PBEsol predicts that a neutral Ga vacancy (next to 2 As and 2 N) in Ga2NAs in Cm (32-atom cell, from the pure elements) has a formation energy E_f of 0.9 eV.

PBEsol predicts that neutral Sn_{Hf} (14-fold site) in Hf5Sn4 in #193 (Hf-rich limit, 36-atom supercell) has a formation energy E_f of 2.8 eV.